## MnAu3 (P63/mmc), (0001) surface, 11.7 Å film
HSE06 results
remark: not the ground state
total magnetic moment per atom: 1.2 μB/atom

## FeCoSi (Pnma), (010) surface, 5.6 Å film
HISS results
total magnetic moment per atom: 1.6 μB/atom